First-principles data

Task: estimate the transition-state theory on rev-vdW-DF2//r2SCAN+rVV10 result for the reaction Zn-O-H* + AlMe3 → Zn-O-AlMe2* + CH4 (next cycle's ligand exchange; following O-H* + ZnMe2 → O-ZnMe* + CH4 and then O-ZnMe* + H2O → O-Zn(OH)* + CH4; the grafted Zn is bonded to one O and one OH of the surface) on α-cristobalite SiO₂(101) at a hydroxyl coverage of 4.9 nm⁻² (one OH per silanol Si) (lateral cell size 1.63 nm²) (remark: r2SCAN+rVV10 missed its lab check on barriers).
Answer: log10(k_f/s⁻¹) at 100 °C starting from the adsorbed pre-reaction complex 0.5, log10(k_f/s⁻¹) at 200 °C starting from the adsorbed pre-reaction complex 3.3, log10(k_f/s⁻¹) at 300 °C starting from the adsorbed pre-reaction complex 5.1 and log10(k_f/s⁻¹) at 400 °C starting from the adsorbed pre-reaction complex 6.4

Task: estimate the r2SCAN with a full core hole result for an O atom (neighbours Zn at 1.84 Å (which has 3 O), Zn at 1.85 Å (4 O), Zn at 1.96 Å (4 O)) in low-density a-InGaZnO₄ (ρ = 4.75 g/cm³) (defect-free quenched configuration #6, spectral broadening 1 eV, measured ZnO peak used as the energy calibration standard) (remark: not checked against measurements; a learned potential made the glass).
Answer: cross section at the 1st of 2 maxima in the O K-edge NEXAFS spectrum 0.90 Mb and oxygen K-edge photoabsorption cross section at peak 2 of 2 0.66 Mb

Task: estimate the DFT (r2SCAN) result for the (Si_La–Hᵢ) defect complex in hexagonal lanthanum sesquioxide (charge +2, C1 but nearly Cs symmetry, local vibrational mode: the 3rd highest of 7) (remark: its lab check passed, but had no case like this; may depend on the cell's size and k-points).
Answer: harmonic frequency ω 871 cm-1, harmonic vibrational frequency of the deuterated defect (H → D) 864 cm-1 and harmonic vibrational frequency with silicon-30 substituted for the defect's silicon-28 atom 858 cm-1

Task: estimate the r2SCAN molecular dynamics result for one impact of a neutral 50 eV Ar atom on H/Si(100)-(2×1) (two H per dimer, one on each atom) (incident at 55° from the normal, on a line that passes 1.07 Å from H 1.4 Å above the top and 1.85 Å from Si at the top, slab at 0 K, at the moment of the greatest force on the projectile) (remark: one trajectory, not a mean).
Answer: F_net on the projectile 39.9 eV/Å, distance between the projectile and the nearest Si atom 1.50 angstrom, projectile depth below the topmost host atom (negative if above) -0.08 angstrom and kinetic energy carried by the projectile 17.41 eV

Task: estimate the DD-PBE0 on HSE06 geometries result for the (Ca_Hf–F_O) defect complex in monoclinic hafnium(IV) oxide in P2₁/c (charge 0, spin 1/2, on the O site with 3 Hf at a mean 2.08 Å, about C1 symmetry, nucleus: Ca with 1 F at 2.23 Å and 6 O at 2.25 to 2.38 Å, part of the defect, 2.35 Å from the atom with the most spin) (remark: this charge is never the stable one; the sign means little, as η is near 1).
Answer: ⁴³Ca nuclear quadrupole coupling constant 3.36 MHz

Q: What does DFT (r2SCAN) give for the Ga_Mg defect in ordered Mg₀.₁₂₅Zn₀.₈₇₅Se in F-43m (ordered alloy)?
A: The QTAIM charge of the Ga atom with the defect in the +1 charge state is 1.12 e.

Task: estimate the harmonic transition-state theory on r2SCAN+rVV10//rev-vdW-DF2 result for the reaction Mo(PhEt)2* → Mo(PhEt)* + PhEt* on Mo(110) precovered with 9.1 H per nm² (1.75 nm² cell, PhEt: ethylbenzene) (remark: the same calculation in rev-vdW-DF2 missed its lab check on clean surfaces' barriers; the path may rise further; only an estimate, as no saddle converged; may be too fast, as any rise to the separated fragments isn't counted).
Answer: log10 k_f(200 °C) in s⁻¹ 1.1, log10 k_f(300 °C) in s⁻¹ 3.2 and log10 k_f(400 °C) in s⁻¹ 4.6

Task: estimate the G0W0@ωB97X-D3(BJ)//ωB97X-D3(BJ) result for gaseous SiCl3(NiPr2) (name: trichloro(diisopropylamino)silane).
Answer: binding energy of occupied level 1 counted down from the HOMO, degenerate levels counted once 9.1 eV, binding energy of occupied level 2 counted down from the HOMO, degenerate levels counted once 11.5 eV, binding energy of occupied level 3 counted down from the HOMO, degenerate levels counted once 11.5 eV, binding energy of occupied level 4 counted down from the HOMO, degenerate levels counted once 11.8 eV, binding energy of occupied level 5 counted down from the HOMO, degenerate levels counted once 11.9 eV and binding energy of occupied level 6 counted down from the HOMO, degenerate levels counted once 12.1 eV

Q: What does rev-vdW-DF2 give for the band of the W-Cl stretch of Cl bonded to W (one mode per cell) at the reacting site after the step WCl5 → WCl4* + Cl* on pristine Rh(111) slab (A_cell = 1.0 nm²) (remark: the product may have lower forms)?
A: The average interatomic distance in the bonds that stretch is 2.291 angstrom.

Task: estimate the HSE06-D3(BJ)//r2SCAN+rVV10 result for the reaction O-H* + Si2Cl6 → O-Si(SiCl3)Cl2* + HCl (first ligand exchange; SiCl3 = trichlorosilyl) on hydroxylated monoclinic ZrO₂(-111) surface bearing 4.5 bridging OH per nm² (lateral cell size 1.33 nm²).
Answer: theoretical gap between the highest occupied and lowest unoccupied levels of the unreacted thin slab (surface states included) 5.54 eV, vacuum-referenced highest occupied level of the unreacted slab -7.23 eV, position of the initial slab's lowest empty electronic state relative to E_vac -1.69 eV, theoretical thin-slab E_g including surface states after reaction and desorption of any gaseous byproduct 4.88 eV, ε_HOMO of the product slab relative to the vacuum level after removal of any volatile product -7.49 eV and lowest unoccupied energy level of the product slab with respect to vacuum, without any gaseous by-product -2.61 eV

Q: What does hybrid DFT (HSE06) give for Ni_Mo + H adatom pair in a suspended 2H-MoS₂ monolayer (remark: such sites, shapes and spins missed their lab check)?
A: The distance from Ni to the nearest S atom, charge state q = -1 is 2.18 angstrom, the q_Bader(Ni), charge state -1 is 0.53 e, the distance from H to the nearest S atom, charge state q = -1 is 1.35 angstrom, the elevation of the hydrogen atom above the sheet's outer plane of atoms with charge -1 is 1.13 angstrom, the q_Bader(H), charge state -1 is -0.02 e and the total magnetic moment (spin only) in charge state -2 is 1 μ_B.

Q: What does RPBE//rev-vdW-DF2 give for the dissociation of adsorbed (CH₃)₂NNH₂ into adsorbed N(CH₃)₂ and adsorbed NH₂ on Ru(0001) bearing 2.5 acetylacetonate ligands per nm² (1.59 nm² cell, acac: acetylacetonate)?
A: The forward activation barrier from the adsorbed reactant is 0.45 eV.

Task: estimate the hybrid DFT (HSE06) result for a regular Si atom (as a self-trapping site) near the interface of HfO2/SiO2 on Si(001) (model 2) (1.6 Å on the a-SiO₂ side of interface 3, the second one between SiO₂ and HfO₂, site bonded to 4 O atoms) (remark: one site in one model).
Answer: net spin magnetic moment in charge state 0 0.00 μ_B

Task: estimate the PBEsol ΔSCF on r2SCAN+rVV10 geometries result for a surface Al atom (bonded to 3 O, and to N of the adsorbate; 0.3 Å above the adsorbate-free surface's top heavy atom) beside intact adsorbed SiH2(NMe2)2 on bare alpha-Al₂O₃ (0001) (at a coverage of 0.73/nm²) (remark: its lab check passed, but had no case like this; partly dissociated, with a bond stretched by over 18%; a bond of the surface opens).
Answer: Al 2p3/2 core-level shift with respect to the substrate line -0.73 eV

Q: What does DFT (PBEsol) give for the (Re_Au–v_Au) defect complex in fcc gold (in the lowest-lying minimum on its diffusion path) (remark: this method missed its lab check)?
A: The defect relaxation volume is -9.2 Å³.

Q: What does RPBE//rev-vdW-DF2 give for HiPr-amd adsorbed on Al-terminated NiAl(100) (HiPr-amd: N,N'-diisopropylacetamidine) (remark: the same calculation in rev-vdW-DF2 missed its lab check)?
A: The E_ads (negative if bound) is -0.77 eV and the formation energy w.r.t. CH₄(g) + NH₃(g) + H₂(g) is 7.48 eV.

Task: estimate the DD-PBE0 on HSE06 geometries result for the (Ti_Si–Cᵢ) defect complex in 4H-carborundum in P6₃mc (4H polytype, charge +1, spin 1/2, on the quasi-cubic site of Si, about Cs symmetry, nucleus: Ti with 6 C at 1.98 to 2.59 Å, part of the defect, 2.31 Å from the atom with the most spin) (remark: transition-metal guests' couplings missed their lab check; this charge is never the stable one; the orbital term is left out, and may be large).
Answer: A_dip(⁴⁷Ti) (A∥ = A_iso + 2A_dip) 4.34 MHz

Task: estimate the detailed balance with unit sticking on r2SCAN+rVV10//rev-vdW-DF2 result for Al(CH₃)₃/Pt(111) (remark: the same calculation in rev-vdW-DF2 missed its lab check on binding energies; a bond is so stretched that an adsorbate may be little more than its pieces).
Answer: log10(k_des/s⁻¹) at 200 °C -14.6, log10(k_des/s⁻¹) at 300 °C -8.8 and log10(k_des/s⁻¹) at 400 °C -4.8

Task: estimate the DFT (LDA) result for anatase TiO₂:In,V (1 In and 1 V at Ti sites, 16-formula-unit cell) (most stable of the configurations tested, unstressed, P1 space group, axes in the ideal anatase setting with a ≤ b) (remark: not checked against measurements; includes local shifts around the defects).
Answer: average a-axis polar displacement of titanium atoms 0.005 angstrom, average Ti polar off-centering along b 0.006 angstrom and mean polar off-centring of titanium along the c axis 0.019 angstrom

Q: What does r2SCAN-D4/SMD//B3LYP-D4 give for the silicon nitride wet-etch step in which two HF molecules cleave the Si-N bond of the model cluster Si(NH₂)(OH)₂-NH₂ in water (1 M pre-complexed etchant, +3 explicit H2O, associative route) (remark: this method missed its lab check; ωB97M-V's Si-N barriers are far below those from measured etch rates)?
A: The Gibbs energy of activation at 25 °C taken as the largest increase from the reactants or any preceding minimum is 41.7 kJ mol⁻¹ and the log₁₀(k_TST/s⁻¹) per bond (25 °C, [preassociated etchant] = 1 M) is 5.5.

Task: estimate the RPBE//rev-vdW-DF2 result for loss of one Cl atom from adsorbed SiCl₂F₂ to the surface, forming SiClF₂* and Cl*, on Si-terminated Mo₅Si₃(110) (remark: the reactant is unbound in this method, so this means little).
Answer: forward activation barrier from the adsorbed reactant 0.79 eV

Q: What does HSE06 ΔSCF on r2SCAN geometries give for an O atom (neighbours Ga at 1.90 Å (which has 4 O), Zn at 1.95 Å (5 O), Zn at 1.96 Å (4 O); 2.51 Å from the defect) at interstitial H (charge -1; as H on metal; nearest metals Zn at 1.6 Å, Ga at 1.8 Å, Zn at 2.4 Å, Ga at 3.0 Å and Zn at 3.1 Å) in amorphous Ga-Zn mixed oxide with a molar Ga-to-Zn ratio of 1:1 (remark: not checked against measurements; a learned potential made the glass; usually not the lowest form at this charge; without the cell's charged background, about 0.2 eV higher per unit of positive charge)?
A: The O 1s core-level shift (CLS) from the mean O binding energy in the pristine film is -0.76 eV.

Q: What does harmonic transition-state theory on r2SCAN+rVV10//rev-vdW-DF2 give for the reaction NiCp(NO)* → Ni(cyclo[CCHCHCHCH])(NO)* + H* on Ni/Si-terminated NiSi(111) precovered with 5.2 CH3 per nm² (lateral cell area: 1.16 nm²) (remark: the same calculation in rev-vdW-DF2 missed its lab check on clean surfaces' barriers; the layer rearranges into a higher form than its reference, and a lower one may exist; an adsorbed state may be short-lived; the barrier may be too high, as the path starts above the reactants' lowest state; may be too fast, as any rise to the separated fragments isn't counted)?
A: The log10 k_f(200 °C) in s⁻¹ is -5.4, the log10 k_f(300 °C) in s⁻¹ is -2.2 and the log10 k_f(400 °C) in s⁻¹ is 0.0.

Task: estimate the harmonic transition-state theory on RPBE//rev-vdW-DF2 result for dissociation of adsorbed MoBr₄ into MoBr₃* and Br* on Si-terminated Mo₃Si(110) bearing 7.4 CH₃ per nm² (lateral cell area: 1.35 nm²) (remark: the layer has a lower arrangement that the search missed; the barrier may be far too high, as the top wasn't joined to the reactant; any barrier to entering the layer is left out; no saddle, as the path falls straight to the products; may be too fast, as any rise to the separated fragments isn't counted).
Answer: log10 of the reactive uptake coefficient at 300 °C, excluding site blocking by the layer -39.2

Q: What does hybrid DFT (HSE06) give for Er on Pb's site in Pb2ZrTiO6 in R3m (on the 3a site with 9 O neighbours at a mean 2.77 Å) (remark: the host's gap is unsure; this method missed its lab check; 4f levels left out)?
A: The (0/+) donor level above the valence band is 3.15 eV and the (0/+) donor level below the conduction band is 0.77 eV.

Task: estimate the DD-r2SCAN result for the Ir_Ga defect in cubic gallium monophosphide (charge-state-specific ground-state geometry) (remark: not checked against measurements).
Answer: defect relaxation volume in charge state +1 at E_F = E_VBM -2.6 Å³, relaxation volume for q = +1, E_F at the CBM -5.5 Å³, biaxial strain coefficient of the defect formation energy ((001) plane, tensile positive), lowest value over all orientations, charge state +1, Fermi energy at the valence-band edge -20 meV/%, max. slope of formation energy vs. (001) biaxial tensile strain across orientational variants of the defect, q = +1, E_F = VBM 36 meV/%, rate of change of the formation energy with uniaxial-stress tensile strain along [110], q = +1, Fermi energy at the valence band edge, lowest value over orientations -43 meV/% and max. dE_f/dε over orientations (uniaxial stress ∥ [110], tensile ε > 0, q = +1, E_F = E_VBM) 23 meV/%

Task: estimate the ωB97X-D3(BJ) result for the reactant complex of the gas-phase ligand exchange Mo((CH3)3CN)2Cl2 + BH3 → MoH((CH3)3CN)2Cl + BH2Cl (spin singlet).
Answer: relative entropy at 298 K and 1 bar (vs. separated reactants) -168.5 J/(mol K), internuclear distance R(Mo–B) of the additional bond between the two reactant fragments 2.50 angstrom, bond order (Mayer) of the additional Mo···B bonding interaction between the reactants 0.16, internuclear distance R(N–B) of the additional bond between the two reactant fragments 1.58 angstrom, bond order (Mayer) of the additional N···B bonding interaction between the reactants 0.65 and Hirshfeld charge of the first reactant fragment 0.31 e

Q: What does PBE0-D3(BJ)//ωB97X-D3(BJ) give for the gas-phase protolysis WH2Cp2 + HN(CH3)2 → WH(N(CH3)2)Cp2 + H2 (remark: the same calculation in ωB97M-V missed its lab check on activation energies)?
A: The H(TS) − H(separated reactants) at 298 K on the singlet (S = 0) surface is 260.0 kJ mol⁻¹.

Task: estimate the HISS result for a single oxygen vacancy near the interface between (100)-oriented orthorhombic Hf₀.₅Zr₀.₅O₂ and the amorphous SiO₂ beneath it (3.0 Å from interface 1, on the orthorhombic Hf₀.₅Zr₀.₅O₂ side) (remark: one site in one model; a nearby site is lower; a lower state of another sort isn't counted; the same calculation in HSE06 missed its lab check).
Answer: E_t − E_V (+2/+1, o-Hf₀.₅Zr₀.₅O₂) 4.75 eV

Q: What does LC-ωPBE-D3(BJ)/SMD//B3LYP-D4 give for the aqueous cleavage of the Si-Si bond of SiH(OSiH3)2-SiH3 (a cluster model of silicon's native oxide) by HF with H3O⁺ (1 M pre-complexed etchant, +3 explicit H2O, associative route) (remark: this method missed its lab check)?
A: The Gibbs energy of activation at 25 °C taken as the largest increase from the reactants or any preceding minimum is 134.1 kJ mol⁻¹ and the log₁₀(k_TST/s⁻¹) per bond (25 °C, [preassociated etchant] = 1 M) is -10.7.

Q: What does DFT (PBEsol) give for P substituting for Al at the Σ5 (310)[001] symmetric tilt grain boundary in θ-CuAl2 (1.1 solute atoms per nm²) (remark: not checked against measurements; may include another fault beside the boundary)?
A: The segregation energy relative to the equivalent site in bulk CuAl₂ (negative if bound), most stable site is -0.49 eV.

Q: What does r2SCAN+rVV10 give for a surface Al atom (bonded to 3 N, and to O of the adsorbate; 1.7 Å below the adsorbate-free surface's top heavy atom) beside intact adsorbed EtOH on AlN(0001), with three F for every four top Al atoms (coverage 1.00 per nm²) (remark: the slab has an unscreened polarization field; a bond of the surface opens)?
A: The min. Al-N bond distance is 1.89 angstrom, the longest Al–N bond length is 1.90 angstrom and the interatomic distance of the Al-O bond (substrate to adsorbate) is 1.84 angstrom.